Computed values

Formula  Case  Method  Remark  Reaction energy of the conversion [eV]
pristine Cu2O(111) surface  reaction Cu* + NbCl5(g) → [1 Nb in Cu's place, with 4 Cl adsorbed]* + CuCl(g) at a top Cu atom (originally bonded to 1 O), 1.24 nm² surface cell  RPBE//r2SCAN+rVV10  not checked against measurements; a state may be metastable; another spin state is close in energy; its electronic state is in doubt  -1.45